{"compound": "hydroxylated monoclinic HfO2(-111), with 2.3 terminal OH and 2.3 bridging OH per nm²", "system": "surface Hf atom (bonded to 6 O, and to N of the adsorbate; 1.9 Å below the adsorbate-free surface's top heavy atom) beside the adsorbed product of the step OH* + aniline → NHPh* + H2O, coverage 0.76 per nm²", "method": "PBEsol ΔSCF on r2SCAN+rVV10 geometries", "remark": "its lab check passed, but had no case like this; its calibration, in a metal, may not carry over; the product may have lower forms; less sure for a transition metal in a compound", "Hf 4f7/2 BE (vs. E_vac of the adsorbate-free surface, one-point calibration to experiment) [eV]": 20.67}